Computed values

Compound, Space group, System, Method, VBM depth below vacuum [eV]
Nd₂CN₂O₂, "P-3m1, no. 164", "(10-11) facet, 6.2 Å film", GGA-PBEsol, 2.51